HSE predicts that PtSi(001) contact to Si(001) with antimony substituted for silicon at the interface (sheet concentration of 0.84×10¹⁴ atoms/cm²) (remark: an idealized interface; the same calculation in r2SCAN failed its lab check) has an electron SBH of 0.77 eV and a p-type SBH of 0.38 eV.
r2SCAN with HSE06 band edges gives LaNi3 on top of AlGaN2 (0001) (remark: this method failed its lab check) an Ec − EF at the interface of 0.88 eV and an EF − Ev at the interface of 3.30 eV.
r2SCAN with HSE06 band edges gives Ir2Si on AlGaN2(10-10) (remark: this method failed its lab check) an Ec − EF at the interface of 2.15 eV and an EF − Ev at the interface of 2.03 eV.
r2SCAN+rVV10 with HSE06 band edges predicts that orthorhombic ScGe2 (010)/tetragonal Ba2CaWO6 (110) (remark: this method failed a lab check: a barrier's change between two metals on one substrate) has an Ec − EF at the interface of 0.49 eV and an EF − Ev at the interface of 3.75 eV.
r2SCAN+rVV10 with HSE06 band edges predicts that cubic Sc3InN (110)/orthorhombic SiSe2 (010) (remark: this method failed a lab check: a barrier's change between two metals on one substrate) has an Ec − EF at the interface of 0.76 eV and an EF − Ev at the interface of 1.90 eV.
r2SCAN with HSE06 band edges predicts that Nb3Os on top of 6H-SiC (000-1) (remark: this method failed its lab check) has an Ec − EF at the interface of 0.76 eV and an EF − Ev at the interface of 2.15 eV.
r2SCAN with HSE06 band edges gives CaSi on top of Si (001), with interfacial Sr (remark: this method failed its lab check) an Ec − EF at the interface of 0.54 eV and an EF − Ev at the interface of 0.57 eV.
r2SCAN with HSE06 band edges gives PtGe on top of Ga2AsSb (001) (remark: this method failed a lab check: a barrier's change between two contacts on one III–V crystal; this method failed a lab check: a barrier's change between two nitrides or other such compounds on Si or Ge) an Ec − EF at the interface of 0.17 eV and an EF − Ev at the interface of 0.24 eV.
r2SCAN+rVV10 with HSE06 band edges predicts that Sc (0001)/zircon-structured ZrSiO4 (100) has an Ec − EF at the interface of 1.27 eV.
r2SCAN+rVV10 with HSE06 band edges predicts that P63/mmc Cr2AlC(0001) on Pm-3m CsAu(110) (remark: this method failed a lab check: a barrier's change between two metals on one substrate) has an Ec − EF at the interface of -0.08 eV and an EF − Ev at the interface of 1.15 eV.
r2SCAN+rVV10 with HSE06 band edges predicts that R-3c Zr3O(0001) on Pnma ScAlO3(110) (remark: this method failed a lab check: a barrier's change between two metals on one substrate) has an Ec − EF at the interface of 2.04 eV and an EF − Ev at the interface of 4.49 eV.
r²SCAN predicts that the interface of ErAs(001) on GaAs(001), ending in As (remark: an idealized interface; this method failed its lab check on Si and Ge) has an electron SBH of 0.99 eV and a p-type SBH of -0.03 eV.